[ωB97X-D3(BJ)] protolytic ligand substitution of HfCl4(g) with HN(CH3)2(g) that produces Hf(N(CH3)2)Cl3(g) and releases HCl(g): r_Hf–N (new bond in product 1) = 1.98 Å, MBO of the newly formed Hf–N bond in product 1 = 1.20, net atomic charge of Hf in the first product by Hirshfeld partitioning = 0.66 e, r_H–Cl (new bond in product 2) = 1.28 Å, Mayer bond index for the H-Cl bond formed in the second product = 0.99